Relaxed structures from a DFT study of interstitial Cu at the Ga core of the perfect 60° dislocation in GaAs (F-43m)

They can include metastable forms and reference structures, such as a clean host or a free molecule. Learned potentials proposed many of the starting structures, and made any amorphous part.

The defect in the perfect supercell (As288CuGa288, charge +1), relaxed in r2SCAN:
577
Lattice="20.8284 -19.6372 0 20.8284 19.6372 0 0 0 16.0337" pbc="T T T"
As 20.832 -17.175 0
Ga 23.148 -16.36 0
As 16.201 -13.906 0
As 23.144 -13.907 0
Ga 18.516 -13.088 0
Ga 25.458 -13.091 0
As 11.572 -10.635 0
As 18.515 -10.635 0
As 25.456 -10.637 0
Ga 13.886 -9.817 0
Ga 20.828 -9.817 0
Ga 27.768 -9.821 0
As 13.886 -7.363 0
As 20.828 -7.363 0
As 27.763 -7.365 0
Ga 9.259 -6.545 0
Ga 16.2 -6.545 0
Ga 23.14 -6.544 0
Ga 30.072 -6.548 0
Cu 34.717 -4.897 -0.001
As 9.258 -4.091 0
As 16.2 -4.091 0
As 23.14 -4.09 0
As 30.069 -4.095 0
As 37.077 -4.074 0
Ga 4.635 -3.271 0
Ga 11.573 -3.274 0
Ga 18.513 -3.273 0
Ga 25.451 -3.269 0
Ga 32.361 -3.245 0
As 4.631 -0.817 0
As 11.572 -0.819 0
As 18.514 -0.819 0
As 25.453 -0.816 0
As 32.4 -0.801 0
As 39.347 -0.797 0
Ga 0.015 0.011 0
Ga 6.946 0 0
Ga 13.886 -0.003 0
Ga 20.827 0 0
Ga 27.763 0.007 0
Ga 34.713 0.015 0
As 6.943 2.454 0
As 13.886 2.452 0
As 20.828 2.455 0
As 27.768 2.459 0
As 34.714 2.464 0
Ga 9.258 3.268 0
Ga 16.2 3.267 0
Ga 23.141 3.274 0
Ga 30.081 3.279 0
Ga 37.031 3.279 0
As 9.254 5.724 0
As 16.201 5.724 0
As 23.143 5.729 0
As 30.084 5.732 0
Ga 11.568 6.532 0
Ga 18.516 6.54 0
Ga 25.456 6.548 0
Ga 32.399 6.549 0
As 11.556 8.993 0
As 18.518 8.997 0
As 25.458 9.002 0
Ga 13.885 9.729 0
Ga 20.834 9.815 0
Ga 27.772 9.821 0
As 13.885 12.231 0
As 20.834 12.271 0
As 27.773 12.274 0
Ga 16.239 13.066 0
Ga 23.15 13.093 0
As 23.148 15.547 0
Ga 18.605 16.4 0
Ga 19.676 -16.359 2.005
As 19.672 -13.906 2.004
As 26.614 -13.91 2.005
Ga 15.043 -13.088 2.004
Ga 21.987 -13.089 2.005
As 15.043 -10.635 2.004
As 21.986 -10.635 2.004
As 28.924 -10.639 2.005
Ga 10.415 -9.817 2.004
Ga 17.357 -9.817 2.004
Ga 24.299 -9.818 2.005
As 10.415 -7.363 2.004
As 17.357 -7.363 2.004
As 24.297 -7.363 2.005
As 31.226 -7.369 2.003
Ga 33.536 -6.571 2.037
Ga 12.729 -6.545 2.004
Ga 19.671 -6.545 2.004
Ga 26.609 -6.544 2.006
As 5.788 -4.09 2.005
As 12.729 -4.091 2.004
As 19.67 -4.091 2.004
As 26.608 -4.09 2.005
As 33.533 -4.074 2.044
Ga 8.103 -3.272 2.004
Ga 15.043 -3.274 2.004
Ga 21.983 -3.272 2.004
Ga 28.916 -3.263 2.004
Ga 35.89 -3.245 2.036
As 1.162 -0.815 2.005
As 8.101 -0.818 2.004
As 15.043 -0.819 2.004
As 21.984 -0.817 2.004
As 28.922 -0.812 2.004
As 35.871 -0.801 2.003
Ga 3.478 0.003 2.005
Ga 10.416 -0.002 2.004
Ga 17.357 -0.002 2.004
Ga 24.295 0.003 2.005
Ga 31.23 0.011 2.004
Ga 38.192 0.01 2.012
As 3.474 2.457 2.005
As 10.415 2.453 2.005
As 17.357 2.453 2.004
As 24.298 2.457 2.004
As 31.241 2.462 2.004
As 38.187 2.461 2.005
Ga 5.788 3.273 2.005
Ga 12.729 3.267 2.005
Ga 19.671 3.271 2.004
Ga 26.61 3.277 2.004
Ga 33.555 3.28 2.006
As 12.728 5.724 2.005
As 19.672 5.726 2.005
As 26.613 5.73 2.004
As 33.557 5.731 2.004
Ga 8.099 6.542 2.005
Ga 15.044 6.532 2.007
Ga 21.986 6.545 2.004
Ga 28.927 6.549 2.004
As 15.05 8.992 2.017
As 21.988 9 2.005
As 28.928 9.003 2.004
Ga 10.408 9.811 2.011
Ga 17.366 9.811 2.005
Ga 24.302 9.819 2.004
As 17.365 12.269 2.018
As 24.302 12.274 2.005
Ga 19.683 13.087 2.004
Ga 26.618 13.093 2.004
As 19.683 15.543 2.018
Ga 22.001 16.369 2.007
As 20.831 -17.179 4.009
Ga 23.146 -16.362 4.009
As 16.201 -13.906 4.009
As 23.143 -13.908 4.009
Ga 18.516 -13.088 4.009
Ga 25.457 -13.091 4.009
As 11.572 -10.635 4.008
As 18.515 -10.635 4.008
As 25.455 -10.637 4.009
Ga 13.886 -9.817 4.008
Ga 20.828 -9.817 4.008
Ga 27.768 -9.82 4.01
As 13.886 -7.363 4.008
As 20.828 -7.363 4.008
As 27.766 -7.364 4.009
Ga 30.078 -6.55 4.016
Ga 9.259 -6.545 4.008
Ga 16.2 -6.545 4.008
Ga 23.14 -6.544 4.009
As 9.258 -4.091 4.008
As 16.2 -4.091 4.008
As 23.14 -4.09 4.008
As 30.067 -4.094 4.01
As 37.037 -4.095 4.02
Ga 4.635 -3.271 4.009
Ga 11.573 -3.274 4.008
Ga 18.513 -3.273 4.008
Ga 25.451 -3.269 4.009
As 4.631 -0.817 4.009
As 11.572 -0.819 4.009
As 18.514 -0.819 4.008
As 25.453 -0.816 4.009
As 32.397 -0.796 4.01
As 39.347 -0.812 4.012
Ga 0.007 0.006 4.01
Ga 6.946 0 4.009
Ga 13.886 -0.003 4.008
Ga 20.826 0 4.008
Ga 27.764 0.006 4.01
Ga 34.717 0.011 4.016
As 6.944 2.455 4.009
As 13.886 2.453 4.009
As 20.828 2.455 4.008
As 27.768 2.459 4.008
As 34.714 2.462 4.009
Ga 9.258 3.27 4.009
Ga 16.2 3.268 4.009
Ga 23.141 3.274 4.008
Ga 30.081 3.279 4.009
Ga 37.03 3.28 4.01
As 9.256 5.726 4.009
As 16.202 5.724 4.011
As 23.142 5.729 4.009
As 30.084 5.732 4.008
Ga 11.57 6.539 4.01
Ga 18.516 6.542 4.009
Ga 25.456 6.548 4.008
Ga 32.399 6.55 4.009
As 11.569 8.996 4.011
As 18.517 8.998 4.011
As 25.458 9.002 4.009
Ga 13.881 9.81 4.016
Ga 20.832 9.817 4.009
Ga 27.772 9.821 4.008
As 13.894 12.268 4.02
As 20.832 12.273 4.011
As 27.773 12.275 4.008
Ga 16.206 13.089 4.017
Ga 23.148 13.092 4.009
As 23.148 15.547 4.011
Ga 18.521 16.374 4.015
Ga 32.353 -3.237 4.081
Ga 19.675 -16.36 6.013
As 19.672 -13.907 6.013
As 26.614 -13.91 6.013
Ga 15.043 -13.088 6.013
Ga 21.987 -13.089 6.013
As 15.043 -10.635 6.013
As 21.985 -10.636 6.013
As 28.926 -10.638 6.013
Ga 10.415 -9.817 6.013
Ga 17.357 -9.817 6.013
Ga 24.298 -9.818 6.013
As 10.415 -7.363 6.013
As 17.357 -7.363 6.013
As 24.297 -7.364 6.013
As 31.239 -7.367 6.015
Ga 33.549 -6.551 6.018
Ga 12.729 -6.545 6.013
Ga 19.67 -6.545 6.013
Ga 26.609 -6.545 6.014
As 5.789 -4.09 6.013
As 12.729 -4.091 6.013
As 19.67 -4.091 6.013
As 26.607 -4.09 6.013
As 33.563 -4.094 6.023
Ga 8.103 -3.272 6.013
Ga 15.043 -3.274 6.013
Ga 21.982 -3.271 6.012
Ga 28.915 -3.266 6.019
Ga 35.875 -3.262 6.018
As 1.161 -0.816 6.013
As 8.102 -0.818 6.013
As 15.043 -0.819 6.013
As 21.984 -0.817 6.013
As 28.924 -0.813 6.013
As 35.874 -0.811 6.015
Ga 3.476 0.003 6.013
Ga 10.416 -0.001 6.013
Ga 17.357 -0.002 6.013
Ga 24.295 0.003 6.013
Ga 31.233 0.014 6.019
Ga 38.19 0.008 6.016
As 3.473 2.456 6.013
As 10.415 2.453 6.013
As 17.357 2.453 6.013
As 24.298 2.457 6.013
As 31.24 2.464 6.014
As 38.187 2.46 6.013
Ga 5.788 3.273 6.013
Ga 12.729 3.269 6.013
Ga 19.671 3.272 6.013
Ga 26.61 3.277 6.013
Ga 33.555 3.28 6.014
As 12.728 5.725 6.013
As 19.672 5.727 6.013
As 26.613 5.73 6.013
As 33.557 5.732 6.013
Ga 8.099 6.543 6.013
Ga 15.042 6.54 6.014
Ga 21.986 6.546 6.013
Ga 28.927 6.55 6.012
As 15.044 8.997 6.015
As 21.987 9.001 6.013
As 28.928 9.003 6.013
Ga 10.41 9.814 6.015
Ga 17.358 9.815 6.014
Ga 24.302 9.82 6.013
As 17.361 12.271 6.017
As 24.302 12.274 6.013
Ga 19.676 13.093 6.014
Ga 26.617 13.093 6.013
As 19.676 15.548 6.015
Ga 21.991 16.368 6.014
As 20.831 -17.179 8.017
Ga 23.146 -16.362 8.017
As 16.201 -13.906 8.017
As 23.143 -13.908 8.017
Ga 18.515 -13.088 8.017
Ga 25.457 -13.091 8.017
As 11.572 -10.634 8.017
As 18.514 -10.635 8.017
As 25.456 -10.637 8.017
Ga 13.886 -9.817 8.017
Ga 20.828 -9.817 8.017
Ga 27.768 -9.819 8.017
As 13.886 -7.363 8.017
As 20.827 -7.363 8.017
As 27.768 -7.364 8.017
Ga 9.259 -6.545 8.017
Ga 16.2 -6.545 8.017
Ga 23.14 -6.545 8.017
Ga 30.078 -6.544 8.017
As 9.259 -4.091 8.017
As 16.2 -4.091 8.017
As 23.138 -4.09 8.017
As 30.081 -4.09 8.017
As 37.032 -4.089 8.017
Ga 4.633 -3.271 8.017
Ga 11.573 -3.274 8.017
Ga 18.513 -3.273 8.017
Ga 25.449 -3.269 8.017
Ga 32.39 -3.264 8.017
As 4.631 -0.817 8.017
As 11.572 -0.819 8.017
As 18.514 -0.819 8.017
As 25.453 -0.816 8.017
As 32.398 -0.812 8.017
As 39.346 -0.815 8.017
Ga 0.005 0.005 8.017
Ga 6.946 0 8.017
Ga 13.886 -0.002 8.017
Ga 20.826 0 8.017
Ga 27.764 0.006 8.017
Ga 34.712 0.009 8.017
As 6.944 2.455 8.017
As 13.886 2.453 8.017
As 20.828 2.455 8.017
As 27.768 2.459 8.017
As 34.714 2.46 8.017
Ga 9.258 3.271 8.017
Ga 16.2 3.27 8.017
Ga 23.141 3.274 8.017
Ga 30.08 3.282 8.017
Ga 37.03 3.279 8.017
As 9.257 5.726 8.017
As 16.201 5.725 8.017
As 23.142 5.729 8.017
As 30.084 5.733 8.017
Ga 11.57 6.541 8.017
Ga 18.515 6.543 8.017
Ga 25.456 6.548 8.017
Ga 32.399 6.55 8.017
As 11.571 8.998 8.017
As 18.516 8.999 8.017
As 25.458 9.002 8.017
Ga 13.883 9.814 8.017
Ga 20.83 9.819 8.017
Ga 27.772 9.821 8.017
As 13.887 12.271 8.017
As 20.831 12.274 8.017
As 27.773 12.274 8.017
Ga 16.2 13.093 8.017
Ga 23.147 13.093 8.017
As 23.146 15.547 8.017
Ga 18.519 16.37 8.017
Ga 19.675 -16.36 10.02
As 19.672 -13.907 10.021
As 26.614 -13.91 10.021
Ga 15.043 -13.088 10.021
Ga 21.987 -13.089 10.021
As 15.043 -10.635 10.021
As 21.985 -10.636 10.021
As 28.926 -10.638 10.021
Ga 10.415 -9.817 10.021
Ga 17.357 -9.817 10.021
Ga 24.298 -9.818 10.021
As 10.415 -7.363 10.021
As 17.357 -7.363 10.021
As 24.297 -7.364 10.021
As 31.239 -7.367 10.018
Ga 33.549 -6.551 10.015
Ga 12.729 -6.545 10.021
Ga 19.67 -6.545 10.021
Ga 26.609 -6.545 10.02
As 5.789 -4.09 10.02
As 12.729 -4.091 10.021
As 19.67 -4.091 10.021
As 26.607 -4.09 10.02
As 33.563 -4.094 10.01
Ga 8.103 -3.272 10.021
Ga 15.043 -3.274 10.021
Ga 21.982 -3.271 10.021
Ga 28.915 -3.266 10.015
Ga 35.875 -3.262 10.016
As 1.161 -0.816 10.02
As 8.102 -0.818 10.021
As 15.043 -0.819 10.021
As 21.984 -0.817 10.021
As 28.924 -0.813 10.02
As 35.874 -0.811 10.018
Ga 3.476 0.003 10.021
Ga 10.416 -0.001 10.021
Ga 17.357 -0.002 10.021
Ga 24.295 0.003 10.021
Ga 31.233 0.014 10.014
Ga 38.19 0.008 10.018
As 3.473 2.456 10.021
As 10.415 2.453 10.021
As 17.357 2.453 10.021
As 24.298 2.457 10.021
As 31.24 2.464 10.02
As 38.187 2.46 10.021
Ga 5.788 3.273 10.021
Ga 12.729 3.269 10.021
Ga 19.671 3.272 10.021
Ga 26.61 3.277 10.021
Ga 33.555 3.28 10.02
As 12.728 5.725 10.02
As 19.672 5.727 10.021
As 26.613 5.73 10.021
As 33.557 5.732 10.021
Ga 8.099 6.543 10.02
Ga 15.042 6.54 10.02
Ga 21.986 6.546 10.021
Ga 28.927 6.55 10.021
As 15.044 8.997 10.019
As 21.987 9.001 10.02
As 28.928 9.003 10.021
Ga 10.41 9.814 10.018
Ga 17.358 9.815 10.02
Ga 24.302 9.82 10.021
As 17.361 12.271 10.017
As 24.302 12.274 10.021
Ga 19.676 13.093 10.02
Ga 26.617 13.093 10.021
As 19.676 15.548 10.019
Ga 21.992 16.368 10.02
As 20.831 -17.179 12.025
Ga 23.146 -16.362 12.025
As 16.201 -13.906 12.025
As 23.143 -13.908 12.025
Ga 18.516 -13.088 12.025
Ga 25.457 -13.091 12.025
As 11.572 -10.635 12.025
As 18.515 -10.635 12.025
As 25.455 -10.637 12.025
Ga 13.886 -9.817 12.025
Ga 20.828 -9.817 12.025
Ga 27.768 -9.82 12.024
As 13.886 -7.363 12.025
As 20.828 -7.363 12.025
As 27.766 -7.364 12.024
Ga 30.078 -6.55 12.018
Ga 9.259 -6.545 12.025
Ga 16.2 -6.545 12.025
Ga 23.14 -6.544 12.025
As 9.258 -4.091 12.025
As 16.2 -4.091 12.025
As 23.14 -4.09 12.025
As 30.067 -4.094 12.024
As 37.037 -4.095 12.014
Ga 4.635 -3.271 12.024
Ga 11.573 -3.274 12.025
Ga 18.513 -3.273 12.025
Ga 25.451 -3.269 12.024
Ga 32.353 -3.236 11.952
As 4.631 -0.817 12.025
As 11.572 -0.819 12.025
As 18.514 -0.819 12.025
As 25.453 -0.816 12.025
As 32.397 -0.796 12.023
As 39.347 -0.812 12.022
Ga 0.007 0.006 12.024
Ga 6.946 0 12.025
Ga 13.886 -0.003 12.025
Ga 20.826 0 12.025
Ga 27.764 0.006 12.023
Ga 34.717 0.011 12.018
As 6.944 2.455 12.025
As 13.886 2.453 12.025
As 20.828 2.455 12.025
As 27.768 2.459 12.025
As 34.714 2.462 12.024
Ga 9.258 3.27 12.025
Ga 16.2 3.268 12.025
Ga 23.141 3.274 12.025
Ga 30.081 3.279 12.025
Ga 37.03 3.279 12.024
As 9.256 5.726 12.025
As 16.202 5.724 12.022
As 23.142 5.729 12.025
As 30.084 5.732 12.025
Ga 11.57 6.539 12.024
Ga 18.516 6.542 12.025
Ga 25.456 6.548 12.025
Ga 32.399 6.55 12.025
As 11.569 8.996 12.022
As 18.517 8.998 12.023
As 25.458 9.002 12.025
Ga 13.881 9.81 12.018
Ga 20.832 9.817 12.024
Ga 27.772 9.821 12.025
As 13.894 12.268 12.013
As 20.832 12.273 12.023
As 27.773 12.275 12.025
Ga 16.206 13.089 12.016
Ga 23.148 13.092 12.025
As 23.148 15.547 12.022
Ga 18.521 16.374 12.018
Ga 19.676 -16.359 14.028
As 19.672 -13.906 14.029
As 26.614 -13.91 14.029
Ga 15.043 -13.088 14.029
Ga 21.987 -13.089 14.029
As 15.043 -10.635 14.03
As 21.986 -10.635 14.029
As 28.924 -10.639 14.029
Ga 10.415 -9.817 14.03
Ga 17.357 -9.817 14.029
Ga 24.299 -9.818 14.029
As 10.415 -7.363 14.03
As 17.357 -7.363 14.03
As 24.297 -7.363 14.029
As 31.226 -7.369 14.03
Ga 33.536 -6.571 13.996
Ga 12.729 -6.545 14.03
Ga 19.671 -6.545 14.029
Ga 26.609 -6.544 14.028
As 5.788 -4.09 14.029
As 12.729 -4.091 14.03
As 19.67 -4.091 14.03
As 26.608 -4.09 14.029
As 33.533 -4.074 13.989
Ga 8.103 -3.272 14.029
Ga 15.043 -3.274 14.03
Ga 21.983 -3.272 14.029
Ga 28.916 -3.263 14.029
Ga 35.89 -3.245 13.998
As 1.162 -0.815 14.028
As 8.101 -0.818 14.029
As 15.043 -0.819 14.029
As 21.984 -0.817 14.029
As 28.922 -0.812 14.029
As 35.871 -0.801 14.03
Ga 3.478 0.003 14.029
Ga 10.416 -0.002 14.029
Ga 17.357 -0.002 14.03
Ga 24.295 0.003 14.029
Ga 31.23 0.011 14.03
Ga 38.192 0.01 14.022
As 3.474 2.457 14.029
As 10.415 2.453 14.029
As 17.357 2.453 14.029
As 24.298 2.457 14.029
As 31.241 2.462 14.029
As 38.187 2.461 14.029
Ga 5.788 3.273 14.029
Ga 12.729 3.267 14.029
Ga 19.671 3.271 14.029
Ga 26.61 3.277 14.029
Ga 33.555 3.28 14.028
As 12.728 5.724 14.028
As 19.672 5.726 14.029
As 26.613 5.73 14.029
As 33.557 5.731 14.029
Ga 8.099 6.542 14.028
Ga 15.044 6.532 14.027
Ga 21.986 6.545 14.029
Ga 28.927 6.549 14.029
As 15.05 8.992 14.017
As 21.988 9 14.029
As 28.928 9.003 14.03
Ga 10.408 9.811 14.022
Ga 17.366 9.811 14.029
Ga 24.302 9.819 14.029
As 17.365 12.269 14.016
As 24.302 12.274 14.029
Ga 19.683 13.087 14.029
Ga 26.618 13.093 14.029
As 19.684 15.543 14.016
Ga 22.001 16.369 14.027
